[rev-vdW-DF2] amorphous InGaZnO4 surface with 6.9 OH groups per nm², band of the O-H stretch of weakly hydrogen-bonded OH bonded to Ga and In (one mode per cell) at the reacting site before the step O-H* + O-SiH3* → (O)2SiH2* + H2 (earlier: SiH3(NiPr2) binds at O-H and loses NiPr2 as HNiPr2), 1.2 nm² cell (remark: not checked against measurements; one small patch, and a learned potential made the glass): IIR per cell (E ⊥ surface) = 50 km/mol
[PBEsol] amorphous SiO2 surface with 4.1 OH groups per nm², band of the skeletal bend at C bonded to three C and Ru (mixed with the antisymmetric Ru-C stretch of CH bonded to two C and Ru; one mode per cell) at the reacting site before the step O-H* + O-Ru(EtCp)* → (O)2Ru* + EtCpH (earlier: Ru(EtCp)(dmpd) binds at O-H and loses dmpd as Hdmpd; dmpd = 2,4-dimethylpentadienyl), 1.5 nm² cell (remark: not checked against measurements; one small patch, and a learned potential made the glass): IIR per cell (E ⊥ surface) = 0.1 km/mol
[PBEsol] β-Si3N4(0001) with 6.0 NH2/nm² and 6.0 NH/nm², band of the umbrella of CH3 bonded to C (mixed with the wag of CH2 bonded to C and N; 2 modes per cell) at the reacting site before the step N-Hf(NH2)(NEtMe)2* + NH3 → N-Hf(NH2)2(NEtMe)* + HNEtMe (earlier: Hf(NEtMe)4 binds at N-H and loses NEtMe as HNEtMe, then NH3 replaces the grafted group's NEtMe with NH2, releasing HNEtMe), 1.5 nm² cell (remark: not checked against measurements; rough, from few k-points): IIR per cell (in-plane, x + y) = 22 km/mol
[PBEsol] H-terminated Si(100)-(2×1) (one H per dimer atom), band of the symmetric C-H stretch of CH3 bonded to C (6 modes per cell) at the reacting site after the step Si-H* + Mo(NtBu)2(NMe2)2 → Si-Mo(NtBu)2(NMe2)* + HNMe2, 1.2 nm² cell (remark: not checked against measurements; the product may have lower forms): IIR per cell (E ⊥ surface) = 32 km/mol